Simulation summary

| compound | functional | EA [eV] |
|---|---|---|
| Si(111) terminated with 2/3 H and 1/3 Cl under −3% strain | r2SCAN | 4.64 |
| ⅔ H + ⅓ SiH3 on Si(111) at −1% strain | hybrid DFT (HSE06) | 3.89 |